Fe4CoNi11 in P4/mmm / GGA-PBEsol / mean density of states in a window of roughly ±0.4 eV centred on E$_{F}$: 0.838 states/eV per atom / near-E$_{F}$ spin polarization: -55.54 % / largest local magnetic moment (spin contribution): 2.865 μ_B
tetragonal Sr$_{8}$Sb$_{5}$S in I$\bar{4}$, #82, neutral antimony monovacancy (site 1 of 2), 28-atom simulation cell / BLYP (remark: doubtful: the average over energy may be far from the value at the Fermi level itself, and can even change the other way) / mean density of states in a window of roughly ±0.4 eV centred on E$_{F}$: 0.113 states/eV per atom
hexagonal Cu$_{4}$Hf$_{3}$Si$_{2}$ in P$\bar{6}$2m, #189 / r²SCAN / E$_{f}$: -0.5 eV per atom
tetragonal AlFe$_{2}$Hf in P4/mmm, #123 / r²SCAN (remark: doubtful: the run may have ended in a false, metastable or unconverged electronic or spin state) / mean density of states in a window of roughly ±0.4 eV centred on E$_{F}$: 0.673 states/eV per atom / near-E$_{F}$ spin polarization: -66.43 % / largest local magnetic moment (spin contribution): 0.612 μ_B
tetragonal InZr$_{6}$Hf in P4/mmm, #123, neutral interstitial hafnium, 32-atom supercell, elemental reference states / PET-OMAD-S (machine-learned potential) / formation energy E$_{f}$: 3.2 eV
rhombohedral ordered ScTe$_{0.5}$Se$_{0.5}$ in R$\bar{3}$m, #166 / HISS / mean density of states in a window of roughly ±0.2 eV centred on E$_{F}$: 0.412 states/eV per atom / average band velocity magnitude at E$_{F}$: 4.155 10⁵ m/s
HfPtSi in Pnma, Mn substituting for Si, 1 in 8 / GGA-PBEsol / calculated electronic gap between occupied and empty levels: 0.000 eV
tetragonal ordered Cd$_{0.5}$Hg$_{0.5}$Se in I$\bar{4}$2d, #122, substitutional arsenic on the selenium site, substituted fraction x = 1/16 / LDA / ΔE$_{sub}$: 1.4 eV
rhombohedral Sn$_{3}$CoAg$_{2}$Se$_{8}$ in R$\bar{3}$m, #166, neutral antisite selenium on the silver sublattice, 28-atom simulation cell / GGA-PBEsol / mean density of states in a window of roughly ±0.4 eV centred on E$_{F}$: 0.261 states/eV per atom / total spin moment per cell: 0.000 μ_B / largest local magnetic moment (spin contribution): 0.000 μ_B
trigonal CrCdTlCl$_{6}$ in P312, #149 / optB88-vdW / magnetic moment: 0.3 μB per atom
monoclinic PdIrLa$_{4}$Te$_{2}$ in P2/m, #10, neutral tellurium monovacancy (site 1 of 2), 32-atom supercell, elemental reference states / PET-MAD-S 1.6 (machine-learned potential) / formation energy E$_{f}$: 4.0 eV
La2PTe in R3m, (11-20) surface, 4.2 Å film / r²SCAN / mean density of states in a window of roughly ±0.2 eV centred on E$_{F}$: 0.691 states/eV per atom
Mg4Pd3In in P4/mmm, Al substituting for Mg, 1 in 16 / GGA-PBEsol / ΔE$_{sub}$: -0.3 eV
cubic CuCoTi$_{2}$ in Fm$\bar{3}$m, #225, substitutional zinc on the copper site, substituted fraction x = 1/8 / AM05 (remark: doubtful: it includes the strain energy of another functional's geometry) / ΔE$_{sub}$: -0.1 eV
Al3BNP3 in Cm, (010) surface, 7.0 Å film / PET-OMAD-S+D3(BJ) (machine-learned potential) / γ$_{surf}$: 1.0 J/m²
orthorhombic Sn$_{2}$GaAu$_{2}$(010) surface in Cmc2$_{1}$, #36, 19.4 Å thick / GGA-PBEsol / γ$_{surf}$: 0.6 J/m²
YCu4Ga in Cmmm, In substituting for Ga, 1 in 6 / r²SCAN / mean density of states in a window of roughly ±0.4 eV centred on E$_{F}$: 0.461 states/eV per atom
tetragonal Zr$_{2}$Hf$_{3}$C$_{2}$N$_{3}$ in I4mm, #107 / r²SCAN / atomic volume: 12 Å3/atom
tetragonal Hf$_{3}$Ge$_{2}$ in P4/mbm, #127, substitutional calcium on the hafnium site (4-fold site), substituted fraction x = 1/18 / HSE06 / ΔE$_{sub}$: 1.8 eV
trigonal AgYSe$_{2}$(10$\bar{1}$0) surface in P$\bar{3}$m1, #164, 13.9 Å thick / optB86b-vdW (remark: doubtful: it includes the strain energy of another functional's geometry) / γ$_{surf}$: 0.7 J/m²
monoclinic GaBiO$_{3}$ in Cm, #8 / r2SCAN+D3(BJ)-ATM / calculated largest eigenvalue gap in the neighborhood of the Fermi level: 2.636 eV / calculated electronic gap between occupied and empty levels: 2.636 eV
monoclinic In$_{8}$Mg$_{4}$Ba in C2/m, #12 / LDA / mean density of states in a window of roughly ±0.4 eV centred on E$_{F}$: 0.403 states/eV per atom
TiAg2Al9 in P4/mmm, neutral Al vacancy (site 1 of 4), 48-atom cell / HISS / mean density of states in a window of roughly ±0.4 eV centred on E$_{F}$: 0.307 states/eV per atom
hexagonal FeTiP(10$\bar{1}$0) surface in P$\bar{6}$2m, #189, 5.1 Å thick / PBEsol+DMFT / largest paramagnetic-state d-shell local moment at long times: 1.365 μ_B / maximum short-time (τ = 0) d-shell moment: 2.109 μ_B / quasiparticle mass enhancement: 2.032
Sc4GeTe3 in Cmmm, In substituting for Ge, 1 in 4 / r²SCAN / lattice parameter a: 8.290 Å / b lattice parameter: 11.67 Å / c-axis length: 4.098 Å / average distance from the impurity site to the 6 nearest atoms: 2.867 Å / per-atom volume change ΔV/V$_{0}$: 1.177 %
ZrSe2Br2 in P-1, neutral Br interstitial, 30-atom cell / optB88-vdW / total spin moment per cell: 1 μ_B / largest local magnetic moment (spin contribution): 0.286 μ_B
Ta2VO6 in Cm / r²SCAN / largest local magnetic moment (spin contribution): 2.403 μ_B
La2FeZnC in P4/mmm, Ga substituting for Zn, 1 in 6 / vdW-DF2 / mean density of states in a window of roughly ±0.4 eV centred on E$_{F}$: 0.721 states/eV per atom / total spin moment per cell: 0.010 μ_B / largest local magnetic moment (spin contribution): 0.007 μ_B
Zr5Ru in P4/mmm / GGA-PBEsol / mean density of states in a window of roughly ±0.4 eV centred on E$_{F}$: 1.107 states/eV per atom
Pt3Ge2 in Cmcm, Sn substituting for Ge (7-fold site), 1 in 12 / r2SCAN+SOC (remark: doubtful: it includes the strain energy of another functional's geometry) / ΔE$_{sub}$: 0.2 eV
TaMo15Ga8C8 in P3m1 / optB88-vdW / mean density of states in a window of roughly ±0.4 eV centred on E$_{F}$: 0.587 states/eV per atom
SrMgAg2Ga2, (10-10) film, about 12 Å thick / r²SCAN (remark: doubtful) / mean density of states in a window of roughly ±0.2 eV centred on E$_{F}$: 0.503 states/eV per atom